Computed values

r²SCAN on HSE06 geometries gives the (P_C + Mg_Si) complex in 4H-silicon carbide (4H polytype, charge 0, spin 1/2, on the quasi-cubic site of C and the quasi-cubic site of Si, about Cs symmetry, nucleus: C with 3 Si at 1.81 to 1.82 Å and 1 Mg at 2.03 Å, 3.56 Å from the atom with the most spin, mean of 2 alike) (remark: in a test radical the isotropic part was over 25% off the all-electron value) an isotropic ¹³C hyperfine coupling a of 5.18 MHz and an axial ¹³C hyperfine coupling b (A∥ = a + 2b) of 4.21 MHz.
HSE06 hybrid DFT predicts that B on C's site next to Mg on C's site in C in Fd-3m (charge +1, spin 1, about C3v symmetry, nucleus: C with 4 C at 1.53 to 1.54 Å, 2.35 Å from the atom with the most spin, mean of 6 alike) has an isotropic ¹³C hyperfine coupling a of 11.5 MHz, an axial ¹³C hyperfine coupling b (A∥ = a + 2b) of 2.53 MHz, a net spin on the atom (in its Voronoi cell) of 0.036 electrons, a net s spin on the atom (in its PAW sphere) of 0.004 electrons and a net p spin on the atom (in its PAW sphere) of 0.024 electrons.